Computed values

Task: estimate the r²SCAN+rVV10 result for the (110) surface of WMoAl2 in P4mm (11.4 Å film) (remark: doubtful: it includes the strain energy of another functional's geometry).
Answer: surface energy 2.27 J/m²